First-principles data

[r2SCAN] Ta2N (ditantalum nitride) in P-31m, no. 162, vacancy-mediated migration of Ca, replacing tantalum, with a tantalum-site vacancy as its partner (remark: this method missed its lab check): activation energy of diffusion at a fixed vacancy concentration = 3.67 eV
[harmonic transition-state theory on r2SCAN+rVV10//rev-vdW-DF2] reaction Sc(CH3C(O)CHC(CH2)O)(acac)2* → Sc(acac)2* + CH3C(O)CHC(CH2)O* on Sc/Si-terminated ScSi(010) (axes c < a < b), acac: acetylacetonate (remark: the same calculation in rev-vdW-DF2 missed its lab check on barriers; the saddle has no imaginary mode on a rigid slab): log10 of the forward rate constant in s⁻¹ at 200 °C = 2.7, log10 of the forward rate constant in s⁻¹ at 300 °C = 4.5, log10 of the forward rate constant in s⁻¹ at 400 °C = 5.7, common logarithm of the rate constant of the back reaction in s⁻¹ per site, at 300 °C and unit coverages = -3.6
[r2SCAN+rVV10] rock salt AlN with P on 8.33% of the anion sites, stress-free, Al48P4N44 cell: effective coordination number of Al = 5.4, mean bond distance of Al to its bonded neighbours = 2.034 Å, effective coordination number of N = 5.6, mean bond distance of N to its bonded neighbours = 2.025 Å, effective coordination number of P = 6.0, mean bond distance of P to its bonded neighbours = 2.297 Å
[LAK on r2SCAN geometries] AlSb (F-43m) with Cd on 3.12% of the Al sites (5.4×10²⁰ cm⁻³), periodic array of neutral dopants, at the undoped r2SCAN+rVV10 lattice, no spin-orbit coupling (remark: the same calculation in HSE06 missed its lab check): theoretical hole-induced band gap change in the pristine host (jellium model, equal carrier density) = 0.014 eV, hole effective mass from the plasma frequency (undoped host in jellium, same p) = 0.422 m_e, unscreened plasma energy of the undoped host at the same hole concentration with a jellium background = 1.32 eV
[rev-vdW-DF2//r2SCAN+rVV10] HBr on m-ZrO2(-111) bearing 2.3 singly coordinated OH, 2.3 bridging OH and 2.3 molecular H2O per nm², coverage 0.75 × 10¹⁴ cm⁻², molecular state (remark: not checked against measurements; at best metastable, as a reacted form is lower in r2SCAN+rVV10): energy of adsorption, negative when adsorption is favorable = -0.35 eV
[DD-PBE0 on HSE06 geometries] α-alumina, Mg_Al-Si_Al pair, charge -1, spin 1/2, about C1 symmetry, nucleus: O with 1 Si at 1.73 Å and 3 Al at 1.89 to 2.09 Å, 1.73 Å from the atom with the most spin (remark: this charge is never the stable one; the sign means little, as η is near 1): C_Q(¹⁷O) = -2.86 MHz
[r2SCAN+rVV10] OH-terminated α-cristobalite SiO2(101) with 4.9 single Si-OH groups per nm², band of the umbrella of CH3 bonded to C (3 modes per cell) at the reacting site after the step O-HfCl3* + tBuOH → O-HfCl2(OtBu)* + HCl (earlier: HfCl4 binds at O-H and loses Cl as HCl), simulation cell of 1.6 nm² (remark: such values missed their lab check in r2SCAN+rVV10; the product may have lower forms): intensity-weighted centroid of the harmonic frequencies = 1389 cm^-1
[rev-vdW-DF2//r2SCAN+rVV10] MeOH adsorbed on AlN(0001), with OH on three in four of the top Al atoms and H2O on the rest, coverage 1.00 × 10¹⁴ cm⁻², molecular state (remark: not checked against measurements; the slab has an unscreened polarization field; the surface is metastable, as it has a lower form): energy of adsorption, negative when adsorption is favorable = -0.76 eV
[rev-vdW-DF2] the reaction CH3Cl* → CH3* + Cl* on Al/Ru-terminated RuAl(110) (remark: this method missed its lab check): E_a from the adsorbed reactant = 0.80 eV, E_a,app (from the gas-phase reactant) = 0.11 eV
[HSE06] anatase titanium dioxide in I41/amd, no. 141, Al_Ti-F_O pair, charge +1, spin 1/2, about C1 symmetry, nucleus: Ti with 6 O at 1.84 to 2.07 Å, 2.07 Å from the atom with the most spin (remark: a lower, rearranged state exists): ⁴⁷Ti principal hyperfine coupling constant (smallest in magnitude) = 2.90 MHz, ⁴⁷Ti principal hyperfine coupling constant (intermediate in magnitude) = 3.46 MHz, ⁴⁷Ti principal hyperfine coupling constant (largest in magnitude) = 3.61 MHz, core-polarization (CP) term of the ⁴⁷Ti contact hyperfine interaction = -1.20 MHz
[HSE06] amorphous Al2O3 on an amorphous InGaZn4O7 substrate, added O atom (bonded to 3 In at 2.06 to 2.13 Å; 2.2 Å into the amorphous InGaZn4O7 from the interface) at interstitial O (charge -2; 2.2 Å into the amorphous InGaZn4O7 from the interface) in a stack (remark: one small model of the interface; includes a wider rearrangement of the stack): ground-state intrinsic atomic orbital charge q_IAO of O = -0.87 e
[r2SCAN + defect scattering theory] Al3Ni in Pnma, interstitial O next to a vacancy of Ni (remark: not checked against measurements): Tr(Δρ_0)/(3c) (c → 0) = 38.8 μΩ cm per at.%, specific residual resistivity along the a axis (dilute limit) = 43.2 μΩ cm per at.%, residual resistivity increase per at.% of defects along [010], dilute limit = 30.4 μΩ cm per at.%, Δρ_0,c per at.% in the dilute limit = 42.8 μΩ cm per at.%
[PBEsol on r2SCAN geometries] initially clean Al(110) with 2.2 Br atoms added per nm², recoil ejection of AlBr from the surface, whole AlBr group kicked along the outward surface normal, 7 Al–Al bonds to the surface, group's Al atom 2.31 Å below the topmost atom, 0.90 nm² cell, 0 K (remark: the same calculation in r2SCAN missed its lab check on differences between elements' cohesive energies): energy to remove a neutral AlBr fragment to infinity without any relaxation = 2.52 eV
[r2SCAN+rVV10] amorphous SiOCN with 11% H (modelled as Si40O40N18C10H14), reaction Si-N + H2S → Si-SH + H-N of one molecule with one Si-N bond, at one 1.81 Å bond picked as typical, with the attacked Si bonded to 2 O and 2 N, and the leaving N to 3 Si at angles of 106° and 127° to the bond (remark: this method missed its lab check on reaction energies; the glass is a bond-switching model): product-state energy with the free molecule plus empty glass as the zero of energy (negative = more stable) = 1.27 eV
[r2SCAN] fcc Cu Σ5(210)[001] symmetric tilt grain boundary with substitutional Sc, boundary area 0.14 nm² per scandium atom, laterally clamped tension normal to the boundary at 0 K, bicrystal with 30 sites, least width 3.6 Å, boundary spacing 12 Å, clean bicrystal length as gauge length, tension counted positive: tensile stress at 0% strain = -3.2 GPa, tensile stress at 3% strain = 3.0 GPa, tensile stress at 6% strain = 8.1 GPa, tensile stress at 9% strain = 10.3 GPa
[r2SCAN+rVV10 on r2SCAN geometries] reconstructed, unterminated β-Si3N4(0001) slab, one impact of a neutral 25 eV Ne atom, normal incidence, impact line 1.78 Å from a N atom 0.8 Å below the top and 0.46 Å from a Si atom 1.9 Å below the top, slab at 0 K, at peak force on the projectile (remark: not checked against measurements; one trajectory, not a mean): E_pot relative to the resting slab plus the isolated projectile = 15.09 eV
[HSE06] h-BN in P63/mmc, N on B's site, net spin 0 μB at charge 0 and 1 μB at charge -1 (remark: a lower electronic state was found; the same atoms are lower as another defect; one vibration describes it poorly; from an extrapolated curve; such barriers missed their lab check, and real ones can be far lower): Marcus electron-capture barrier, q = 0 = 0.40 eV
[PBEsol ΔSCF on r2SCAN+rVV10 geometries] bare (110)-oriented tungsten surface, Hf atom (bonded to 4 N) of intact adsorbed Hf(NEtMe)4, adsorption density 0.67 nm⁻² (remark: its lab check passed, but had no case like this; its calibration, in a metal, may not carry over; less sure for a transition metal in a compound): Hf 4f7/2 core-level binding energy relative to E_F (calibrated against one experimental peak) = 14.96 eV
[RPBE-D3(0) on r2SCAN+rVV10 geometries] one P atom on free-standing monolayer 1H-WS2 with two S vacancies, one in each face and as close as they can be (remark: r2SCAN+rVV10 missed the one such barrier measured; bonds of the sheet break open; partly strain, at r2SCAN+rVV10's lattice constant): saddle-point energy for passage through the sheet relative to the isolated atom = -1.71 eV, transmission transition-state energy referenced to the adsorbed atom on the undefected layer = -1.00 eV
[PBEsol ΔSCF on r2SCAN+rVV10 geometries] Si0.5Ge0.5(100)-(2×1):H with one H per dimer atom, C atom (in C2H2; bonded to H and C, and to Ge of the surface) of reacted C2H2 (inserted into a surface Ge-Si bond), adsorption density 0.82 nm⁻² (remark: one random arrangement of the alloy; other products may be lower; less sure, as electrons probably drifted into a level that the hole pulls down): binding energy E_b of the carbon 1s level with respect to the vacuum level of the surface without adsorbates (calibrated to one measured line) = 288.57 eV
[RPBE on rescaled r2SCAN geometries] MoN in Pnma, Ar trapped at a vacancy of N, Ar next to 6 Mo and 8 N (remark: not checked against measurements; the small cell strains the interstitial, raising its energy): interstitial Ar–vacancy binding energy without zero-point correction (positive = attractive) = 3.53 eV, energy released when the vacancy captures an interstitial Ar atom (positive if exothermic, with r²SCAN zero-point correction) = 3.53 eV
[rev-vdW-DF2] bare (111)-oriented nickel surface, ordered monolayer of the thiol C6HF5S (R-SH → RS* + ½ H2, R = pentafluorophenyl), grafting density 2.75 molecules/nm², 1 per simulation cell (remark: this kind of calculation missed its lab check; such tilts were far too large; a lower structure may have been missed): cant angle of the chains from the surface normal = 42 deg
[DD-RSH-CAM] cubic ceria, Er_Ce defect: minimum Er–O interatomic distance in charge state +3 = 2.19 Å, displacement of Er from the lattice site in charge state +3 = 0.41 Å, minimum Er–O interatomic distance in charge state +2 = 2.20 Å, displacement of Er from the lattice site in charge state +2 = 0.37 Å, minimum Er–O interatomic distance in charge state +1 = 2.25 Å, displacement of Er from the lattice site in charge state +1 = 0.26 Å
[r2SCAN] AlN:Tl (P63mc, [Tl] = 1.3×10²¹ cm⁻³, 2.78% of Al sites), periodically doped with neutral impurities, r2SCAN cell parameters from before doping, excluding SOC (remark: not checked against measurements): doping-induced shift of the lowest level of the split conduction band edge = -0.772 eV, spectral weight of the lowest CBM-derived level = 54 %, change in energy on doping of the second-lowest level arising from the conduction band edge splitting = 0.488 eV, fraction of conduction-band-edge spectral weight in the second lowest of the split levels = 44 %